Hf3Ta2S2Se8 (space group Cm), -1% biaxial strain in the (010) plane | PBE+D3(BJ) | lattice constant a 21.83 Å | lattice constant b 3.579 Å | lattice constant c 8.631 Å | density 8.040 g/cm³ | mean distance to the nearest neighbour 2.575 Å | shortest distance from Hf to its first shell of neighbours 2.493 Å
AlBNP (space group P-6m2) | r2SCAN+rVV10 | lowest optical phonon at the zone centre (negative if imaginary) 100.6 cm⁻¹
zirconium(IV) selenide (space group P-3m1), at 3 GPa | rev-vdW-DF2 | density of states within about 0.2 eV of the Fermi level 0.115 states/eV per atom
ScInAlN3 (space group P3m1) | WC | calculated band gap 1.6 eV
Li4CuAsF3 (space group P6/mmm), at 3 GPa | DFT (PBEsol) | change in volume -6.401 %
Ti2MnRu (space group P4/mmm) | DFT (PBE) | longitudinal speed of sound in a polycrystal 6.386 km/s | transverse speed of sound in a polycrystal 3.394 km/s | elastic Debye temperature 468.9 K
CoCu3Al5 (space group P2/m), at 2 GPa | PW91 | net moment 0.0 μB/atom
SrTiNi2Zn (space group Amm2), +1% biaxial strain in the (001) plane | r2SCAN meta-GGA | longest distance from Sr to its first shell of neighbours 3.345 Å | strain normal to the (001) plane -0.981 %
Sr2PbTiO6 (space group Fm-3m) | DFT-LDA | energy of formation -2.8 eV/atom
ordered Hf0.4Zr0.6O2 (space group R-3m), -1.5% biaxial strain in the (11-20) plane | SevenNet-l3i5+D3(BJ) (machine-learned potential) | energy relative to the unstrained cell 5.544 meV/atom | mean in-plane stress, positive in tension -5.324 GPa
PbSi7 (space group Pm) | DFT (PBEsol) | volume 22 Å³/atom
ordered Mg0.25Hg0.25Zn0.5Te (space group P-4m2), -2.25% uniaxial strain along [100] | PBE+D3 | volume 32 Å³/atom